Calculated properties

Task: estimate the derived from AMSET without the carriers' screening of phonons (r²SCAN's bands fitted to HSE06's, with spin-orbit coupling), and from the phonons' Boltzmann equation (r²SCAN) result for AgGaSeS in Cc.
Answer: peak figure of merit with electrons at 300 K for the calculated lattice 0.115

Task: estimate the derived from AMSET without the carriers' screening of phonons (r²SCAN's bands fitted to HSE06's, with spin-orbit coupling), and from the phonons' Boltzmann equation (r²SCAN) result for Zn2Ge2AsP3 in C2.
Answer: peak figure of merit with electrons at 300 K for the calculated lattice 0.0511